Formula  Space group  Functional  Result
BaMgTe2  Cmcm, #63  SOGGA  lowest Γ-point phonon frequency excluding acoustic modes (imaginary reported as negative) -40.05 cm-1
Ti3Nb2Pd  P4/mmm  optB86b-vdW  near-Fermi-level density of states (DOS, window half-width ≈ 0.4 eV) 1.244 states/eV per atom